Calculated properties

We ran binary-encounter-Bethe (BEB) theory on G0W0 levels//ωB97X-D3(BJ) on gaseous V(OiPr) (name: isopropoxovanadium) (remark: not checked against measurements) and found that its ionization rate constant K_iz for Maxwellian electrons at T_e = 2 eV is 1.1e-15 m³/s, its ionization rate constant K_iz for Maxwellian electrons at T_e = 3 eV is 6e-15 m³/s, its ionization rate constant K_iz for Maxwellian electrons at T_e = 5 eV is 2.9e-14 m³/s and its ionization rate constant K_iz for Maxwellian electrons at T_e = 10 eV is 1.2e-13 m³/s.